Crystal	Symmetry	System	Theory	Remark	Result
Si2CGe	Pmn21	-	GGA-PBEsol	-	d_max from C to its first coordination shell 1.975 Å
AlGaAsSb	Pmm2	-	SCAN	doubtful: it includes the strain energy of another functional's geometry	ΔHf -0.29 eV/atom
Al2GaB2As5	Imm2	-	GGA-PBEsol	doubtful: the gap is so narrow that the bands may be inverted	electron band mass 0.36 m₀
Sr2NiMoO6	I4/m	+3% uniaxial strain along [100]	GGA-PBEsol	doubtful	electron band mass 0.66 m₀
InSi2NbO8	I-4m2	-	vdW-DF-C09	-	mh* (harmonic average over directions) 2.312 m₀
Ga4AsP3	P-43m	-	GW (G0W0@PBE)	-	computed Eg^dir 1.832 eV
MoVTi2Si8	C222	+6.75% [100]/[001] shear strain	PET-MAD-S 1.6 (machine-learned potential)	-	strain energy Es 26.07 meV per atom; shearing stress 9.583 GPa
half-Heusler PtTiGe	F-43m	-	LAK	without LO-TO splitting	maximum zone-center phonon frequency (no LO-TO splitting) 254 cm⁻¹